We ran DFT (r2SCAN) on BrCl5CsInPb (P1, triclinic) and found that its ΔH_mix relative to CsPbInCl6 (P312) and CsPbInBr6 (P312) is -0.980 meV per atom.